DFT results

Compound  Symmetry  Case  measured  Functional  Remark  Result
CoNiAl2  P4/mmm  (110) surface, 8.0 Å film  -  PBE  -  density of states within about 0.2 eV of the Fermi level 0.623 states/eV per atom
HfSi2  Fddd  (100) surface, 6.3 Å film  -  rVV10  doubtful: it includes the strain energy of another functional's geometry  surface energy 2.11 J/m²
MoSe₃TeW  P3m1  neutral point defect Te_Se (site 2 of 3), 24-atom host supercell  -  PBE+D3(BJ)  -  mean outward shift of the defect site's first shell of neighbours 0.045 Å; largest shift of a host atom 0.046 Å
CsI (cesium iodide)  Fm3̄m  (0 0 1) slab, slab thickness = 7.6 Å  bulk CsI (Pm-3m): band gap = 6.1 eV (300 K, Tl-activated scintillator)  r2SCAN  -  calculated smallest direct gap 4.697 eV
YAlO₃ (yttrium orthoaluminate)  R3̄c  -  -  PBE  -  mean electron mass 1.13 electron masses
fcc lanthanum  -  point defect Y_La, 1/27 substitution  -  PBEsol  -  density of states within about 0.4 eV of the Fermi level 1.628 states/eV per atom
(1 1 0)-oriented zinc-blende ZnSe surface  -  slab thickness = 7.9 Å  bulk ZnSe (cubic, F-43m): band gap = 2.67 eV (300 K)  LDA  -  calculated smallest direct gap 1.881 eV
C15 ZrMo2  Fd-3m  Hf substituting for Zr, 25% Hf  -  PBEsol  -  density of states within about 0.4 eV of the Fermi level 0.613 states/eV per atom
CdS₃Zn₂  I4̄m2  -  -  GLLB-SC  -  calculated smallest direct gap 2.863 eV
Cr₃GeNa₃O₈  P2/m  neutral point defect V_Cr (site 2 of 2), 30-atom host supercell  -  PBEsol  -  mean outward shift of the defect site's first shell of neighbours 0.179 Å; largest shift of a host atom 0.233 Å
PtTe  R3̄m  neutral point defect V_Pt, Pt-rich environment, 28 atoms per supercell  -  rev-vdW-DF2  doubtful  defect formation energy 1.87 eV
(101̄0)-oriented hexagonal iron telluride surface  P6₃/mmc  slab thickness = 10.7 Å  -  PBE  -  density of states within about 0.2 eV of the Fermi level 1.106 states/eV per atom; spin polarisation near the Fermi level -34.73 %; largest spin moment on one atom 2.291 μB